Computed values

crystal; system; functional; remark; result
bare TiN(100); "reaction MoCl5 → MoCl5* (between the inhibitors) at a full inhibitor layer of methanethiol (bound by MeSH → CH3S* + ½ H2; 6.2 per nm²), 1.78 nm² cell, gas at 10 Pa"; transition-state theory on r²SCAN+rVV10; "not checked against measurements; from a constrained structure, not a true saddle; its electronic state is in doubt; the adsorbed precursor is ionized, so this holds only at about one per cell; the top may be a constrained point on the way into the layer; with estimated vibrations"; "log10 of the prefactor of the reaction from the adsorbed state in s⁻¹ (400 °C) 12.2; log10 of the rate constant of the reaction from the adsorbed state in s⁻¹ (400 °C) 9.5"
clean cobalt (0001) surface; "reaction Ru(EtCp)2 → Ru(EtCp)* + EtCp* (Ru(EtCp)2 = bis(ethylcyclopentadienyl)ruthenium) at a full inhibitor layer of aniline (bound by aniline → C6H6N* + ½ H2; 2.0 per nm²), 1.47 nm² supercell, gas pressure 10 Pa"; transition-state theory on r²SCAN+rVV10; "not checked against measurements; from a constrained structure, not a true saddle; the inhibitors move aside, over an unknown barrier; with estimated vibrations"; "log10 of the prefactor of the reaction from the adsorbed state in s⁻¹ (250 °C) 13.1; log10 of the rate constant of the reaction from the adsorbed state in s⁻¹ (250 °C) -4.0"
clean copper (100) surface; reaction BuSH → SH* + C4H9* (BuSH = butanethiol), 1.01 nm² supercell, gas pressure 10 Pa; transition-state theory on r²SCAN+rVV10; "this method missed its lab check on sticking probabilities; with estimated vibrations"; "log10 of the prefactor of the reaction from the adsorbed state in s⁻¹ (250 °C) 13.1; log10 of the rate constant of the reaction from the adsorbed state in s⁻¹ (250 °C) 5.3"
bare W(110); "reaction Hf(NMe2)4 → Hf(NMe2)3* + NMe2* (Hf(NMe2)4 = tetrakis(dimethylamido)hafnium) at a full inhibitor layer of butyl(dimethylamino)dimethylsilane (bound by SiMe2(nBu)(NMe2) → SiC8H20N* + ½ H2; 2.0 per nm²), 1.48 nm² cell, gas at 10 Pa"; transition-state theory on r²SCAN+rVV10; "not checked against measurements; with estimated vibrations"; "log10 of the prefactor of the reaction from the adsorbed state in s⁻¹ (250 °C) 8.2; log10 of the rate constant of the reaction from the adsorbed state in s⁻¹ (250 °C) -15.4"
amorphous Al2O3 with 7.2 OH per nm²; "reaction MoCl5 → MoCl4* + Cl* at a full inhibitor layer of butylphosphonic acid (bound by BuPO3H2 + OH* → PC4H10O3* + H2O; 5.4 per nm²), 1.11 nm² cell, gas at 10 Pa"; transition-state theory on r²SCAN+rVV10; "not checked against measurements; from a constrained structure, not a true saddle; one patch of a glass that a learned potential made; the reference layer relaxed to a lower form; the slab has a lower form; with estimated vibrations"; "log10 of the prefactor of the reaction from the adsorbed state in s⁻¹ (400 °C) 10.3; log10 of the rate constant of the reaction from the adsorbed state in s⁻¹ (400 °C) -61.6"
amorphous Si3N4 with 4.3 NH2 and 4.3 NH per nm²; "reaction RuO4 → RuO4* (in which the surface's Si-N bond parts) at a full inhibitor layer of acetylacetone (enol) (bound by Hacac + NH2* → C5H7O2* + NH3; 3.4 per nm²), 1.16 nm² cell, gas at 10 Pa"; transition-state theory on r²SCAN+rVV10; "not checked against measurements; from a constrained structure, not a true saddle; its edge-sharing tetrahedra may be unusually reactive; one patch of a glass that a learned potential made; the slab has a lower form; with estimated vibrations"; "log10 of the prefactor of the reaction from the adsorbed state in s⁻¹ (250 °C) 12.3; log10 of the rate constant of the reaction from the adsorbed state in s⁻¹ (250 °C) -14.6"
amorphous Ta2O5 with 4.7 OH per nm²; "reaction [C5H7O2]* + Hf(NMe2)4 → NMe2* + [C5H7O2]Hf(NMe2)3* (Hf(NMe2)4 = tetrakis(dimethylamido)hafnium) at a full inhibitor layer of acetylacetone (enol) (bound by Hacac + OH* → C5H7O2* + H2O; 3.1 per nm²), 1.27 nm² cell, gas at 10 Pa"; transition-state theory on r²SCAN+rVV10; "not checked against measurements; an unconfirmed saddle; one patch of a glass that a learned potential made; the slab has a lower form; with estimated vibrations"; "log10 of the prefactor of the reaction from the adsorbed state in s⁻¹ (250 °C) 8.5; log10 of the rate constant of the reaction from the adsorbed state in s⁻¹ (250 °C) -8.6"
a-HfO2 with a surface OH coverage of 6.7 per nm²; "reaction [C5H7O2]* + HfCl4 → Cl* + [C5H7O2]HfCl3* at a full inhibitor layer of acetylacetone (enol) (bound by Hacac + OH* → C5H7O2* + H2O; 3.3 per nm²), less one molecule per cell,, 1.19 nm² supercell, gas pressure 10 Pa"; transition-state theory on r²SCAN+rVV10; "not checked against measurements; a surface atom is drawn up, over an unknown barrier; from a constrained structure, not a true saddle; one patch of a glass that a learned potential made; the top lies beyond the product, and no barrier on the way was located; with estimated vibrations"; log10 of the prefactor of the reaction from the adsorbed state in s⁻¹ (250 °C) 13.1
hydroxylated monoclinic ZrO2(-111), with 4.5 bridging OH per nm²; "reaction C3H9Si* + H2O → C3H10OSi + H* at a full inhibitor layer of (dimethylamino)trimethylsilane (bound by SiMe3(NMe2) + H* → SiC3H9* + C2H7N; 3.0 per nm²), 1.33 nm² cell, gas at 10 Pa"; transition-state theory on r²SCAN+rVV10; "this method missed its lab check on layers' densities and losses; a lower path may exist; with estimated vibrations"; "log10 of the prefactor of the reaction from the adsorbed state in s⁻¹ (250 °C) 12.0; log10 of the rate constant of the reaction from the adsorbed state in s⁻¹ (250 °C) -0.2"
a-SiO2 with a surface OH coverage of 4.1 per nm²; "reaction O-[C3H9Si]* + Ir(acac)3 → O-Ir(acac)2* + [C3H9Si]acac (Ir(acac)3 = tris(acetylacetonato)iridium) at a full inhibitor layer of (dimethylamino)trimethylsilane (bound by SiMe3(NMe2) + H* → SiC3H9* + C2H7N; 2.8 per nm²), 1.45 nm² supercell, gas pressure 10 Pa"; transition-state theory on r²SCAN+rVV10; "not checked against measurements; crowded by its periodic images; from a constrained structure, not a true saddle; one patch of a glass that a learned potential made; the slab has a lower form; with estimated vibrations"; "log10 of the prefactor of the reaction from the adsorbed state in s⁻¹ (250 °C) 10.5; log10 of the rate constant of the reaction from the adsorbed state in s⁻¹ (250 °C) -38.2"
amorphous Si2N2O surface model with NH2, OH and NH groups at respective areal densities of 1.7, 3.4 and 3.4 nm⁻²; reaction OH* + aniline → NHPh* + H2O, 1.18 nm² supercell, gas pressure 10 Pa; transition-state theory on r²SCAN+rVV10; "this method missed its lab check on sticking probabilities; its edge-sharing tetrahedra may be unusually reactive; one patch of a glass that a learned potential made; the slab has a lower form; with estimated vibrations"; "log10 of the prefactor of the reaction from the adsorbed state in s⁻¹ (250 °C) 12.1; log10 of the rate constant of the reaction from the adsorbed state in s⁻¹ (250 °C) -4.1"
amorphous MoO3 with 4.1 OH per nm² (a model of molybdenum's native oxide); reaction O-H* + RuO4 → O* and (RuO4·H)*, 1.46 nm² cell, gas at 10 Pa; transition-state theory on r²SCAN+rVV10; "this method missed its lab check on sticking probabilities; a lower path may exist; one patch of a glass that a learned potential made; with estimated vibrations"; "log10 of the prefactor of the reaction from the adsorbed state in s⁻¹ (250 °C) 13.2; log10 of the rate constant of the reaction from the adsorbed state in s⁻¹ (250 °C) 2.0"